Computed values

## Sr3GeO4 (Amm2)
HSE06 results
remark: without LO-TO splitting
highest Γ-point phonon frequency: 572 cm^-1